Simulation summary

r2SCAN predicts that the (170) face of NbW₂B [#63] has a surface energy of 3.46 J/m². r2SCAN gives the (110) surface of ScW2B4 [Immm] a surface energy of 2.75 J/m². r²SCAN+rVV10 gives the (112) surface of Cs2(SH)(SeH) [P42/m] a surface energy of 0.26 J/m². r2SCAN predicts that the (201) surface of Mg16Hf15TiN32 [P-4m2] has a surface energy of 1.72 J/m². r2SCAN predicts that the (312) face of Mo₆Cu₃Zn₂Al₁₃ [#47] has a surface energy of 1.90 J/m². r2SCAN gives the (110) surface of Cu2SiTe3 [Cc] a surface energy of 0.38 J/m². r2SCAN gives the (121) face of Sc₄ZrC₄ [#87] a surface energy of 1.41 J/m². r²SCAN+U gives the (100) face of Y₃Al₃Mo₂O₁₂ [#230] (remark: may be polar) a surface energy of 1.95 J/m². r2SCAN predicts that the (111̄) face of Os₄ZnAl₆Ge [#3] (remark: may be polar) has a surface energy of 2.19 J/m². r2SCAN predicts that the (112) face of PdSn₂ [#127] has a surface energy of 0.65 J/m². r2SCAN gives the (01-12) surface of SrSnTe2 [P-3m1] a surface energy of 0.33 J/m². r²SCAN+rVV10 gives the (010) surface of NiRuTe4 [P21/c] a surface energy of 0.79 J/m². r2SCAN gives the (10-1) surface of AlHfTaN4 [P21/c] a surface energy of 1.72 J/m². r2SCAN predicts that the (103) face of Fe₃Co₂B₃ [#121] has a surface energy of 2.51 J/m². r2SCAN gives the (112̄0) face of Be₃AlN₃ [#160] a surface energy of 1.76 J/m². r2SCAN predicts that the (311) face of YIrCuIn [#216] (remark: perhaps lowered by a distortion) has a surface energy of 1.19 J/m². r2SCAN gives the (120) face of Y₇Ga₁₆Sb [#38] a surface energy of 0.94 J/m². r2SCAN predicts that the (101̄0) face of LiCu₃AlSbO₆ [#182] has a surface energy of 1.03 J/m². r2SCAN gives the (110) face of Hf₃InN [#221] a surface energy of 1.70 J/m². r2SCAN gives the (111) face of Cu₂NiSi [#119] (no spin) a surface energy of 1.70 J/m². r²SCAN+D4 gives the (112̄0) face of GeSb₂Se₄ [#160] a surface energy of 0.43 J/m². r²SCAN+rVV10 gives the (10-2) surface of C12As4N12BrF31 [P1] a surface energy of 0.11 J/m². r2SCAN gives the (001) face of ZnGa₅ZrN₇ [#4] a surface energy of 1.60 J/m². r2SCAN gives the (010) surface of alpha-MoO3 [Pnma] a surface energy of 0.07 J/m². r2SCAN predicts that the (201) face of NiAl₃ [#12] (no spin) has a surface energy of 1.28 J/m². r2SCAN predicts that the (107) face of Ta₃Re₂ [#139] has a surface energy of 3.40 J/m². r2SCAN gives the (011̄1) face of Tm₂O₂Se [#164] a surface energy of 0.75 J/m². r²SCAN+rVV10 gives the (101̄) face of In₅Te₆ [#12] a surface energy of 0.38 J/m². r2SCAN gives the (100) face of La₂NS [#140] (remark: perhaps lowered by a distortion) a surface energy of 0.24 J/m². r2SCAN predicts that the (110) face of W₂Mo₂C₃ [#31] has a surface energy of 3.20 J/m². r2SCAN predicts that the (100) face of SrZrN₂ [#129] has a surface energy of 1.12 J/m². r2SCAN predicts that the (0001) face of NiIrSb [#194] (no spin) (remark: perhaps lowered by a distortion) has a surface energy of 0.49 J/m².